First-principles data

Mo(110) (clean) vs. a-SiO2 (4.1 OH nm⁻²), initial uptake of MoCl5 after the inhibitor 1,3-dimethylimidazol-2-ylidene (100 Pa; a full layer wherever it stays), gas-phase precursor at a pressure of 10 Pa
functional: transition-state theory on r²SCAN+rVV10 (no better than guessing on published processes)
remark: this method missed its lab check on sticking probabilities; first steps on ideal surfaces, not a film's selectivity; one patch of a glass that a learned potential made; the slab has a lower form; this approach missed its lab check on selectivity; uptake on Mo(110) may be too high; uptake on SiO2 may be too low
log10[uptake rate on Mo(110) / uptake rate on SiO2] at 250 °C: 0.0
log10[uptake rate on Mo(110) / uptake rate on SiO2] at 400 °C: 1.8
log10[uptake rate on Mo(110) / uptake rate on SiO2] at 550 °C: 2.2